Computed values

Compound  System  Method  Remark  Site spin magnetisation (Voronoi-cell integration) [electrons]
ferroelectric orthorhombic HfO₂  C-vacancy pair (C_O–V_O), charge +3, spin 1/2, on the O site with 3 Hf at a mean 2.10 Å and the O site with 4 Hf at a mean 2.18 Å, about C1 symmetry, nucleus: Hf with 7 O at 2.03 to 2.26 Å, 4.72 Å from the atom with the most spin  PBEsol on HSE06 geometries  the electron may be partly the host's own  0.006
4H-SiC  Ir substitutional on Si (Ir_Si), 4H polytype, charge 0, spin 1/2, on the hexagonal site of Si, about Cs symmetry, nucleus: Si with 4 C at 1.86 to 1.88 Å, 3.11 Å from the atom with the most spin, mean of 2 alike  PBEsol on HSE06 geometries  -  0.032